Simulation summary

a free-standing (001) film of 6 cation layers cut from polar orthorhombic (Pca21) HfO2 (polar axis c, at +3% biaxial strain, bare, faces named by its polarization as cut) was studied in r²SCAN+rVV10 (remark: not checked against measurements; the film left that phase as it relaxed, and what it became depends on the search), where its cation layer 1–2 spacing (numbering from the +P face) equals 2.176 Å, its cation layer 2–3 spacing (numbering from the +P face) equals 2.773 Å, its cation layer 3–4 spacing (numbering from the +P face) equals 2.222 Å, its cation layer 4–5 spacing (numbering from the +P face) equals 2.773 Å and its cation layer 5–6 spacing (numbering from the +P face) equals 2.176 Å.
Within r²SCAN+rVV10, a slab model of the cubic ZrO2 (111) surface (Fm-3m, free-standing, 8 cation layers) (clean slab with symmetry constraints) (remark: not checked against measurements; keeps its phase only while its symmetry is held) is found to have a cation-plane spacing d(1–2), numbered from the outermost plane, mean of top and bottom of 2.884 Å, a cation-plane spacing d(2–3), numbered from the outermost plane, mean of top and bottom of 2.942 Å, a cation-plane spacing d(3–4), numbered from the outermost plane, mean of top and bottom of 2.931 Å and a cation-plane spacing d(4–5), numbered from the outermost plane, mean of top and bottom of 2.935 Å.
Within r²SCAN+rVV10, a freestanding (-111)-oriented monoclinic Hf0.5Zr0.5O2 (P21/c) thin film with a thickness of 5 cation layers (Hf and Zr ordered on alternate planes, 1 peroxide-forming O added to each side of the 44 Å² slab cell) (remark: not checked against measurements) is found to have an interlayer spacing between cation layers 1 and 2 (numbered from the surface with the higher vacuum level) of 3.172 Å, an interlayer spacing between cation layers 2 and 3 (numbered from the surface with the higher vacuum level) of 3.150 Å, an interlayer spacing between cation layers 3 and 4 (numbered from the surface with the higher vacuum level) of 3.151 Å and an interlayer spacing between cation layers 4 and 5 (numbered from the surface with the higher vacuum level) of 3.170 Å.
I41/amd TiO2 (anatase) as a freestanding (100) slab 8 cation layers thick (2×1 slab model with a 72 Å² cross section, 7 HF added to each of its two faces) was studied in r²SCAN+rVV10 (remark: not checked against measurements), where its cation-plane spacing d(1–2), numbered from the outermost plane, mean of top and bottom equals 1.919 Å, its cation-plane spacing d(2–3), numbered from the outermost plane, mean of top and bottom equals 1.862 Å, its cation-plane spacing d(3–4), numbered from the outermost plane, mean of top and bottom equals 1.915 Å and its cation-plane spacing d(4–5), numbered from the outermost plane, mean of top and bottom equals 1.863 Å.